Simulation summary

| compound | space group | theory | result |
|---|---|---|---|
| ZnBe2Te3 | Cc | HSE06 | computed min. direct gap 3.14 eV; computed SOC-corrected band gap 2.46 eV |
| Hf2SnO5 | P-1 | r²SCAN | V/N 13.2 Å^3/atom |
| Mg2CdAs2 | Pmma | r2SCANh | V/N 24.3 Å^3/atom |
| WRe3C2 | Pmn21 | r²SCAN | V/N 11.7 Å^3/atom |